Calculations on gaseous RuBr2(CO)2 (name: dibromodicarbonylruthenium) with binary-encounter-Bethe (BEB) theory on G0W0 levels//ωB97X-D3(BJ) (remark: not checked against measurements) yield a Maxwellian electron-impact ionization rate coefficient at T_e = 2 eV of 6.8e-16 m³/s, a Maxwellian electron-impact ionization rate coefficient at T_e = 3 eV of 5.1e-15 m³/s, a Maxwellian electron-impact ionization rate coefficient at T_e = 5 eV of 3.1e-14 m³/s and a Maxwellian electron-impact ionization rate coefficient at T_e = 10 eV of 1.5e-13 m³/s. With binary-encounter-Bethe (BEB) theory on G0W0 levels//ωB97X-D3(BJ), we obtain for gaseous AlMe3(CO) (name: carbonyltrimethylaluminium) (remark: not checked against measurements) a Maxwellian electron-impact ionization rate coefficient at T_e = 2 eV of 4e-16 m³/s, a Maxwellian electron-impact ionization rate coefficient at T_e = 3 eV of 3.3e-15 m³/s, a Maxwellian electron-impact ionization rate coefficient at T_e = 5 eV of 2.2e-14 m³/s and a Maxwellian electron-impact ionization rate coefficient at T_e = 10 eV of 1.1e-13 m³/s. Calculations on gaseous Mo(C2Me2)(CO)5 (name: (2-butyne)pentacarbonylmolybdenum) with binary-encounter-Bethe (BEB) theory on G0W0 levels//ωB97X-D3(BJ) (remark: not checked against measurements) yield a Maxwellian electron-impact ionization rate coefficient at T_e = 2 eV of 1.5e-15 m³/s, a Maxwellian electron-impact ionization rate coefficient at T_e = 3 eV of 8.6e-15 m³/s, a Maxwellian electron-impact ionization rate coefficient at T_e = 5 eV of 4.5e-14 m³/s and a Maxwellian electron-impact ionization rate coefficient at T_e = 10 eV of 2.2e-13 m³/s. With binary-encounter-Bethe (BEB) theory on G0W0 levels//ωB97X-D3(BJ), we obtain for gaseous MnCp(CO)2(PH3) (name: dicarbonyl(cyclopentadienyl)(phosphine)manganese) (remark: not checked against measurements) a Maxwellian electron-impact ionization rate coefficient at T_e = 2 eV of 1.2e-15 m³/s, a Maxwellian electron-impact ionization rate coefficient at T_e = 3 eV of 7.1e-15 m³/s, a Maxwellian electron-impact ionization rate coefficient at T_e = 5 eV of 3.9e-14 m³/s and a Maxwellian electron-impact ionization rate coefficient at T_e = 10 eV of 1.9e-13 m³/s.